Calculated properties

step in which adsorbed Ir(CH2CHCH2)(CO)3 and adsorbed O react to give adsorbed Ir(CO)3 and adsorbed CH2CH(CH2)O on Ir(100) | optB88-vdW//rev-vdW-DF2 (remark: the same calculation in rev-vdW-DF2 missed its lab check; no saddle was found on the path) | E_max(proposed path) − ΣE(separately adsorbed reactants) 2.41 eV
amorphous In-Ga-Zn oxide (In:Ga:Zn = 5:1:3), defect-free | HSE06 ΔSCF on r2SCAN geometries (remark: such values missed their lab check; a learned potential made the glass) | change in the mean O 1s − In 3d binding-energy difference relative to crystalline In2O3, highest of 6 quenched samples 0.06 eV | 1-sigma scatter of the change in the average XPS binding energy difference O 1s − In 3d (6 quenched samples) 0.05 eV | shift in mean E_B(O 1s) − E_B(Zn 2p) with respect to crystalline ZnO, mean over 6 quenched samples -0.44 eV | Δ⟨BE(O 1s) − BE(Zn 2p)⟩ vs crystalline ZnO, min over 6 quenched samples -0.55 eV | change in the mean O 1s − Zn 2p binding-energy difference relative to crystalline ZnO, highest of 6 quenched samples -0.35 eV | 1-sigma scatter of the change in the average XPS binding energy difference O 1s − Zn 2p (6 quenched samples) 0.1 eV
vitreous MgAl2O4, one H2 molecule, site of lowest insertion energy in one supercell, nearest atom of the unperturbed glass 2.45 Å from its center, tightest contact H–O 2.28 Å | r2SCAN on r2SCAN+rVV10 geometries (remark: not checked against measurements; a learned potential made the glass) | E_sol (vs. free gas, < 0 if bound) 0.24 eV
hydroxylated monoclinic HfO2(001), with 7.6 bridging OH per nm², reaction O-H* + (O)2Zr(C5H5)(NMe2)* → (O)3Zr(C5H5)* + HNMe2 (later ligand exchange; following O-H* + ZrCp(NMe2)3 → O-Zr(C5H5)(NMe2)2* + HNMe2 and then O-H* + O-Zr(C5H5)(NMe2)2* → (O)2Zr(C5H5)(NMe2)* + HNMe2; the grafted Zr is bonded to three O of the surface), 1.06 nm² cell | HSE06-D3(BJ)//r2SCAN+rVV10 (remark: r2SCAN+rVV10 missed its lab check on barriers; a higher saddle may lie on the way; the path ends above the lowest product, and the step's own rise may be far lower) | overall barrier E_b (biggest climb from any state to a downstream state, up to and including desorption) 1.85 eV
short-circuited NiAl(110)/wurtzite ZnO(0001)/NiAl(110) capacitor, 8 cation layers thick, CsCl-type NiAl strained to match the film, abrupt interfaces, single domain | PBEsol on r2SCAN+rVV10 geometries (remark: the same calculation in HSE06 missed its lab check; carriers spilled into the film in r2SCAN+rVV10, so barriers and fields reflect a pinned band edge, not the interface) | Schottky barrier for electrons Φ_Bn (P away from the contact) -1.07 eV | n-type Schottky barrier with polarisation pointing towards the interface -0.18 eV | p-type Schottky barrier with polarisation pointing away from the interface 1.77 eV | p-type SBH (polarization into the interface) 0.88 eV
tetragonal SrTiO3 in I4/mcm, W on Ti's site, charge +1, spin 1/2, about C1 symmetry, nucleus: O with 1 W at 1.94 Å, 1 Ti at 2.03 Å and 2 Sr at 2.73 to 2.77 Å, 1.94 Å from the atom with the most spin | HSE06 (remark: some of the distortion may be the host's own) | isotropic ¹⁷O HFCC 1.34 MHz | anisotropic part b of the ¹⁷O hyperfine interaction (A∥ = a_iso + 2b) -4.90 MHz | ¹⁷O C_Q -1.69 MHz | quadrupole asymmetry parameter 0.40 | spin density integrated over the atom's Voronoi cell 0.040 electrons | p contribution to the site's PAW-sphere spin magnetisation 0.013 electrons
surface reaction MoBr4_ad → MoBr3_ad + Br_ad on Si-terminated Mo3Si(110) in the presence of 14.8 coadsorbed H per nm², simulation cell of 1.35 nm² in the surface plane | RPBE//rev-vdW-DF2 (remark: the layer rearranges into a higher form than its reference, and a lower one may exist) | TS energy vs. gas-phase reactant -0.62 eV | ΔE_a,app (covered − clean), with gas-phase reference states 0.80 eV
wurtzite GaN in P63mc, hexagonal, Li-In pair (Li_Ga–In_Ga), charge -1, spin 1/2, about Cs symmetry, nucleus: N with 3 Ga at 1.94 Å and 1 Li at 2.36 Å, with the most spin | r2SCAN on HSE06 geometries | ¹⁴N NQCC 3.40 MHz | spin density integrated over the atom's Voronoi cell 0.686 electrons
Bi3SbTe6 in R-3m, rhombohedral, W at an interstitial site, ordered alloy | HSE06 | nearest-neighbour W–Te distance, charge state +3 2.81 Å | nearest-neighbour W–Sb distance, charge state +2 2.72 Å | nearest-neighbour W–Sb distance, charge state +1 2.67 Å | nearest-neighbour W–Sb distance, charge state 0 2.63 Å
gas-phase dissociative electron attachment e⁻ + ZnCl2(NCMe) → ZnCl2⁻ + MeCN, NCMe: acetonitrile | CCSD(T)//ωB97X-D3(BJ) (remark: not checked against measurements) | 0 K thermochemical threshold energy -0.36 eV
gas-phase reaction Hf(CH3O)(MeCp)2(CH3) + Si(NH2)4 → Hf(CH3O)(MeCp)(CH3)(NH2) + Si(NH2)3(cyclo[C(CH3)CHCHCHCH]), second reactant: a molecular model of an amino group; surface modeled: silicon nitride | r2SCAN-D4//ωB97X-D3(BJ) (remark: not checked against measurements) | Δ_rH(298 K) 129.8 kJ/mol
Al2O3 model cluster AlF2(H2O)-OAl(OH)2(H2O) at the first transition state of its aluminum–oxygen bond cleavage by H3PO4 in aqueous medium, 3 further explicit waters, etchant at 1 mol/L, a path on which the metal first binds the new group; at this point: Al-O forms | B3LYP-D4/C-PCM | magnitude of the unstable-mode frequency 111 cm-1
Hf0.5Zr0.5O2:Ba (Pca2₁, 3.12% cation-site substitution, 1.56% of O sites vacant for charge balance), (001) epitaxial film, biaxial strain of +2%, alloy modelled by one Zr16Hf15BaO63 SQS, spatially uniform switching via a tetragonal structure | HSE06 on r2SCAN+rVV10 geometries (remark: the tetragonal structure is no minimum here, so the path may pass by others) | calculated energy band gap (at the transition state) 5.59 eV
Si_Hf-H complex near the a-HfO2/a-InGaZnO4 interface, at a depth of 2.6 Å in amorphous HfO2 from interface 1 | r2SCAN (remark: one site in one model; shallow levels aren't counted; includes a wider rearrangement of the stack; its depth differs with its charge) | most stable defect charge state with the Fermi energy at the amorphous InGaZnO4 valence-band edge 3 e | stable charge state with the Fermi level at the conduction band minimum of a-InGaZnO4 1 e
uncharged aqueous species [Ga(C6H6NO6)(H2O)2], octahedral, singlet, ligand bound by 1 amine N and 3 carboxyl O; ligand, in any protonation state: nitrilotriacetate | ωB97M-V/SMD//B3LYP-D4 with no outer waters | minimum Wiberg bond order between Ga and a carboxyl O of the ligand 0.45 | WBI_max for Ga–O(carboxyl) 0.46 | Ga–N(amine) Wiberg bond index 0.33 | minimum gallium–water Wiberg bond index 0.35 | largest Ga–water Wiberg bond order 0.40
IrSi in Pnma, dissolved Mg, rich limits set by the pure elements or spontaneous vacancies, ignoring other compounds | optB86b-vdW on r2SCAN geometries (remark: not checked against measurements) | activation energy for interstitial diffusion at equilibrium under Ir-rich conditions, referenced to the most stable site 2.49 eV | activation energy for interstitial diffusion at equilibrium under Si-rich conditions, referenced to the most stable site 3.39 eV
amorphous In-Ga-Zn oxide (In:Ga:Zn = 2:3:1), O atom (bonded to 1 In and 2 Ga; 3.32 Å from the defect) at an O vacancy with one H 5.5 Å away (charge +1; as H on metal; the missing O was bonded to 1 In and 2 Ga; the metals nearest to the vacant site are Ga at 1.8 Å, Ga at 2.1 Å, In at 2.3 Å, Ga at 2.8 Å and Ga at 3.3 Å) | r2SCAN (remark: such values missed their lab check; a learned potential made the glass) | ¹⁷O C_Q 4.69 MHz | η (EFG) 0.48
partially F-terminated AlN(0001) (three F to every four top Al atoms), C atom (bonded to 2 H, C and S) of intact adsorbed EtSH, surface concentration Γ = 1.00 nm⁻² | HSE06 ΔSCF on r2SCAN+rVV10 geometries (remark: its lab check passed, but had no case like this; the slab has an unscreened polarization field; the slab's own field lowers the top's lines by roughly 0.55 eV against the substrate's; a bond of the surface opens) | BE(C 1s) relative to E_vac of the surface prior to adsorption (single-line experimental calibration) 291.92 eV
pristine Ti(0001), ordered monolayer of the thiol C10H5F17S (R-SH → RS* + ½ H2, R = 1H,1H,2H,2H-perfluorodecyl), 2.69 × 10¹⁴ molecules/cm², 1 per cell | rev-vdW-DF2 (remark: r2SCAN+rVV10's magnetism here may be an artefact; without spin, though the layer may be magnetic) | number of gauche defects in the chains 1 per cell | average number of molecule–surface bonds 4 per molecule | mean S_ads–Ti_surf bond length 2.61 Å
HfO2:Lu (Pca2₁, 6.25% cation-site substitution, 1.56% of O sites vacant for charge balance), one Hf30Lu2O63 quasi-random supercell as a single-domain (001) film, equibiaxial strain of -2%, Voigt axes set with 1 on the long axis and 3 on the polarization vector counted from the fluorite structure | LDA (remark: not checked against measurements) | e33 -0.85 C/m2 | e31 -0.52 C/m2 | e32 -1.36 C/m2 | e15 0.06 C/m2 | e24 0.82 C/m2
4H-SiC in P63mc, Sc on Si's site next to vanadium (V, which isn't a vacancy) on Si's site, in its lowest form at each charge | HSE06 (remark: not checked against measurements) | trace of the relaxation volume tensor for q = -1, E_F at the VBM 13.5 Å3 | relaxation volume ΔV_rel of the -1 charge state, Fermi energy at the conduction band edge 13.1 Å3 | ∂E^f/∂ε_biax, (001) plane, tensile ε > 0, q = -1, E_F = VBM -370 meV/% | strain derivative of the defect formation energy for uniaxial stress along [100] (tensile strain positive), charge state -1, E_F at the VBM, minimum over defect orientations -167 meV/% | max. dE_f/dε over orientations (uniaxial stress ∥ [100], tensile ε > 0, q = -1, E_F = E_VBM) -117 meV/%
amorphous indium gallium zinc oxide with an atomic ratio of In:Ga:Zn = 3:1:1, Zn atom (with a share of the trapped electrons; neighbours O at 2.07, 2.14, 2.19 and 2.27 Å; nearest metal Zn at 2.73 Å; 1.46 Å from the defect) at an O vacancy (charge 0; the missing O was bonded to 2 In and 2 Zn; nearest metals Zn at 1.4 Å, Zn at 1.5 Å, In at 2.4 Å, In at 2.6 Å and Zn at 3.6 Å) | r2SCAN (remark: such values missed their lab check; a learned potential made the glass; the sign means little, as η is near 1) | ⁶⁷Zn quadrupole coupling constant (C_Q) -9.1 MHz | η (EFG) 0.90
[Sc(NH2OH)(H2O)6]³⁺(aq) ⇌ [Sc(NH2O)(H2O)5]²⁺(aq) + H2O(aq) + H⁺(aq), ligand, in any protonation state: hydroxylamine | ωB97M-V/C-PCM//B3LYP-D4 with no outer waters and a literature proton hydration energy (remark: the same calculation in ωB97M-V/SMD missed its lab check) | acid dissociation exponent at 25 °C -8.8
α-cristobalite SiO2(101) surface with 4.9 single silanol groups per nm², O atom (in C2H7NOSb; bonded to H and Sb; accepting an H bond from O) of the adsorbed product of the step O-Sb(NMe2)2* + H2O → O-Sb(NMe2)(OH)* + HNMe2 (earlier: Sb(NMe2)3 binds at O-H and loses NMe2 as HNMe2), surface concentration Γ = 0.61 nm⁻² | r2SCAN+rVV10 (remark: the product may have lower forms) | length of the O–H bond 0.97 Å | length of the O–Sb bond 1.98 Å | hydrogen-bond distance to the H of the donor O–H group 1.72 Å | height along the surface normal, measured from the adsorbate-free slab's topmost heavy atom 1.4 Å